Calculated properties

We ran DFT-r2SCAN on C (space group Fd-3m) (in shear on (110) along [001], other stresses relaxed) and found that its bond length d of the most stretched C–C pair at a shear strain of 0% is 1.541 Å, its bond length d of the most stretched C–C pair at a shear strain of 1.4% is 1.551 Å, its bond length d of the most stretched C–C pair at a shear strain of 3.5% is 1.567 Å, its bond length d of the most stretched C–C pair at a shear strain of 7% is 1.597 Å, its bond length d of the most stretched C–C pair at a shear strain of 10.5% is 1.634 Å and its bond length d of the most stretched C–C pair at a shear strain of 14% is 1.678 Å.